crystal  space group  case  functional  result
CuPbS3Y  Pnma  (001) facet, against: CdTe  band alignment (HSE06, as a correction to r2SCAN+rVV10)  conduction-band discontinuity with respect to CdTe (HSE06 hybrid functional, lowest-energy surface) 2.03 eV; HSE06 hole injection barrier from CdTe at the lowest-energy surface -1.12 eV; HSE06 limiting barrier height for carriers from CdTe -1.12 eV
Al3GaAs4 (1 µm, 1e15 cm⁻³ doping)  -  -  VASP (mBJ)  V_BR 46.2 V; electron threshold energy for impact ionization 3.36 eV; field for a hole ionization rate of 10⁴ cm⁻¹ 0.517 MV/cm
BiCaPd6  Fm-3m  -  DFT (r2SCAN)  formation enthalpy -0.42 eV per atom
Pd3Au/Pd(111) at +1.5% strain, 120 °C  -  -  VASP (RPBE)  d-band center ε_d -1.46 eV; minimum exchange energy with the second layer 0.34 eV; metal–CO stretching frequency for on-top CO 435 1/cm; C–O stretching frequency of atop CO 2065 1/cm
Na2ZrAs2  P-3m1  -  DFT (r2SCAN)  formation enthalpy -0.79 eV per atom
Bi2CsSb3Ti3  P6_3/mmc  (0001) facet  r2SCAN+rVV10  surface energy σ 0.28 J/m²
SiC: 4H-SiC with 2 C added and 1 Si removed, structure 3d4814  -  -  Ours   (PBEsol)  ΔE vs. initial structure -2.29 eV
EuF6Si  R-3m  -  DFT (r2SCAN)  average volume per atom 11.7 Å³ per atom